Computed values

We ran HSE06 on Ba4SnTe3S12 in No. 6 (remark: doubtful: the result may have an error that comes from the set-up or the analysis) and found that its reflectance R at λ = 589 nm is 32.14 %, its index of refraction at 589 nm is 3.589, its extinction coefficient at 589 nm is 0.309, its index of refraction at 193 nm is 1.947 and its extinction coefficient at 193 nm is 1.925.
We ran r2SCAN+rVV10 on the (10-10) face of Ti2Al intermetallic in No. 194 (3.9-Å-thick slab) and found that its work function φ is 4.03 eV.
When Co2Pt2NiAl in C2/m is calculated with r2SCAN+rVV10, the net magnetization is 0.78 μ_B/atom.
When YScRhNi intermetallic in No. 216 is calculated with HSE06, the DOS near EF (about ±0.4 eV) is 0.491 states/eV per atom.